Computed values

Within r²SCAN shifted to the HSE06 gap, lanthanum palladium oxide (La2PdO4) in Cmce is found to have a real part of the refractive index for E ∥ a at 589 nm of 2.20, a refractive index nb at 589 nm of 5.16 and a real part of the refractive index for E ∥ c at 589 nm of 5.22.

Within r²SCAN shifted to the HSE06 gap, BaCd2O3 in Pmmn is found to have a real part of the refractive index for E ∥ a at 589 nm of 2.22, a refractive index nb at 589 nm of 2.23 and a real part of the refractive index for E ∥ c at 589 nm of 2.18.

cesium gadolinium beryllium telluride (CsGdBeTe3) in Cmcm was studied in r²SCAN+rVV10 shifted to the HSE06 gap, where its real part of the refractive index for E ∥ a at 589 nm equals 3.14, its refractive index nb at 589 nm equals 2.58 and its real part of the refractive index for E ∥ c at 589 nm equals 2.83.

SrCaFeP2O8 in P-1 was studied in r²SCAN+U shifted to the HSE06 gap, where its refractive index at 589 nm for light polarized at 9° to b equals 1.70, its n(589 nm) at 38° from c equals 1.71 and its refractive index at 589 nm for light polarized at 51° to a equals 1.72.

Within r²SCAN+rVV10 shifted to the HSE06 gap, BaGa2I4 in C2/m is found to have a refractive index at 589 nm nearly normal to the ab plane of 2.30, a refractive index at 589 nm for light polarized at 4° to a of 2.38 and a refractive index nb at 589 nm of 2.38.

rubidium holmium scandium telluride (Rb3HoSc2Te6) in C2/m was studied in r²SCAN+rVV10 shifted to the HSE06 gap, where its refractive index along c* at a wavelength of 589 nm equals 2.65, its refractive index nb at 589 nm equals 3.08 and its real part of the refractive index for E ∥ a at 589 nm equals 3.08.

Within r²SCAN shifted to the HSE06 gap, Rb2AlH5 in P4/mmm is found to have a refractive index for 589 nm light polarised normal to the c axis of 1.70 and a real part of the refractive index for E ∥ c at 589 nm of 1.75.

Within r²SCAN+rVV10 shifted to the HSE06 gap, ordered CsNaPS3 in C2/m is found to have a refractive index at 589 nm nearly normal to the ab plane of 1.93, a refractive index at 589 nm for light polarized at 10° to a of 2.00 and a refractive index nb at 589 nm of 2.04.

Within r²SCAN shifted to the HSE06 gap, cesium barium copper fluoride (CsBaCuF6) in C2/m is found to have a n(589 nm) at 5° from c of 1.53, a refractive index nb at 589 nm of 1.62 and a refractive index at 589 nm nearly normal to the bc plane of 1.62.

thallium plutonium telluride (TlPuTe2) in R-3m was studied in r²SCAN+rVV10 shifted to the HSE06 gap, where its refractive index for 589 nm light polarised normal to the c axis equals 3.54 and its real part of the refractive index for E ∥ c at 589 nm equals 3.07.

ZrTeS2 in P21/m was studied in r²SCAN+rVV10 shifted to the HSE06 gap, where its refractive index nb at 589 nm equals 3.10, its refractive index at 589 nm nearly normal to the ab plane equals 3.29 and its refractive index at 589 nm for light polarized at 4° to a equals 7.31.

Within r²SCAN shifted to the HSE06 gap, sodium calcium mercury fluoride (NaCa2HgF8) in Pmmm is found to have a real part of the refractive index for E ∥ a at 589 nm of 1.48, a refractive index nb at 589 nm of 2.50 and a real part of the refractive index for E ∥ c at 589 nm of 0.96.